| Crystal | Space group | Theory | Effective mass of electrons [m_e] | observed |
|---|---|---|---|---|
| 3C-SiC | - | RPBE | 0.30 | electron mass = 0.31 m_e (zincblende) |
| Ba2PbHfO6 | Fm-3m | PW91 | 0.28 | - |